{"compound": "the gas-phase dissociative electron attachment e⁻ + SiMe2(nPr) → SiMe2 + nPr⁻", "method": "ωB97M-V//ωB97X-D3(BJ)", "remark": "not checked against measurements", "thermochemical onset at 0 K [eV]": 2.47}
{"compound": "gas-phase DEA reaction MoF2 + e⁻ → MoF + F⁻", "method": "CCSD(T)//ωB97X-D3(BJ)", "remark": "not checked against measurements", "thermochemical onset at 0 K [eV]": 1.91}
{"compound": "fragmentation of gaseous SeO(OH)2 into SeO(OH) and OH⁻ upon electron capture", "method": "B2GP-PLYP-D3(BJ)//ωB97X-D3(BJ)", "remark": "not checked against measurements", "thermochemical onset at 0 K [eV]": 1.06}
{"compound": "gas-phase dissociative ionization e⁻ + Ti(OMe)3 → Ti(OMe)2⁺ + OCH3 + 2 e⁻", "method": "B2GP-PLYP-D3(BJ)//ωB97X-D3(BJ)", "remark": "not checked against measurements", "thermochemical onset at 0 K [eV]": 10.98}
{"compound": "reaction NiCl(OH)(g) + e⁻ → Ni(OH)⁻(g) + Cl(g)", "method": "B2GP-PLYP-D3(BJ)//ωB97X-D3(BJ)", "remark": "not checked against measurements; a ground state's spin is unsure", "thermochemical onset at 0 K [eV]": 3.34}
{"compound": "gas-phase dissociative electron attachment e⁻ + HfCp(NMe2) → Hf(NMe2) + Cp⁻", "method": "r²SCAN-D4//ωB97X-D3(BJ)", "remark": "not checked against measurements", "thermochemical onset at 0 K [eV]": 2.48}
{"compound": "electron-induced dipolar dissociation of gaseous MoF2(OH) into F⁻ and MoF(OH)⁺", "method": "ωB97M-V//ωB97X-D3(BJ)", "remark": "not checked against measurements", "thermochemical onset at 0 K [eV]": 10.04}
{"compound": "gas-phase ion-pair formation e⁻ + Se(SiMe3)F → Se(SiMe3)⁺ + F⁻ + e⁻", "method": "CCSD(T)//ωB97X-D3(BJ)", "remark": "not checked against measurements", "thermochemical onset at 0 K [eV]": 8.44}
{"compound": "gas-phase dissociative ionization e⁻ + ZrCl3(NHMe) → ZrCl3⁺ + NHMe + 2 e⁻", "method": "CCSD(T)//ωB97X-D3(BJ)", "remark": "not checked against measurements", "thermochemical onset at 0 K [eV]": 11.99}
{"compound": "the gas-phase dissociative ionization e⁻ + MoEtCl3 → MoCl3 + C2H5⁺ + 2 e⁻", "method": "CCSD(T)//ωB97X-D3(BJ)", "remark": "not checked against measurements", "thermochemical onset at 0 K [eV]": 10.30}
{"compound": "the gas-phase dissociative ionization e⁻ + MgI(OH) → MgI + OH⁺ + 2 e⁻", "method": "PBE0-D3(BJ)//ωB97X-D3(BJ)", "remark": "not checked against measurements", "thermochemical onset at 0 K [eV]": 17.30}
{"compound": "gas-phase ion-pair formation e⁻ + GaCp → Ga⁺ + Cp⁻ + e⁻", "method": "B2GP-PLYP-D3(BJ)//ωB97X-D3(BJ)", "remark": "not checked against measurements", "thermochemical onset at 0 K [eV]": 7.85}